Crystal & Method & Calculated band gap [eV] & lab value \\
\hline
gamma-tin nitride & PBE+D3 & 0.42 & band gap = 1.55 eV (γ, spinel) \\
alpha-lithium orthoborate & B3LYP & 7.58 & - \\